First-principles data

Within DFT (r2SCAN), a near-interface Si dangling bond backed by three Si, HfO$_2$ on Si(001) (0.7 Å into the Si from interface 2, the lower (001) face of Si against HfO2, total charge +1, reaction: Si-H + H in a bond of the channel → bare Si + H2) (remark: one path at one site in one model; the same calculation in HSE06 missed its lab check) is found to have a reactant-state energy measured from the separated neutral dangling bond, H$_2$ in vacuum and a hole at the valence band maximum of silicon of -0.13 eV, an E$_{TS}$ − [E(DB⁰) + E(H$_2$, gas) + E(h⁺ at Si VBM)] of 0.79 eV and a relative energy of the final state (zero = isolated neutral dangling bond + H$_2$ gas + hole at E$_V$ of Si) of 0.34 eV.
Within HISS, a Si dangling bond (backed by three Si, a model of the Pb1 centre) near the interface of SiO$_2$ on Si(001), model 2 (1.1 Å into the Si from interface 2, total charge +1, reaction: Si-H + H on an anion → bare Si + H2) (remark: one path at one site in one model; the H2 is bound to the site; the same calculation in HSE06 missed its lab check) is found to have a reactant-state energy measured from the separated neutral dangling bond, H$_2$ in vacuum and a hole at the valence band maximum of silicon of -0.34 eV, an E$_{TS}$ − [E(DB⁰) + E(H$_2$, gas) + E(h⁺ at Si VBM)] of 0.39 eV and a relative energy of the final state (zero = isolated neutral dangling bond + H$_2$ gas + hole at E$_V$ of Si) of -0.04 eV.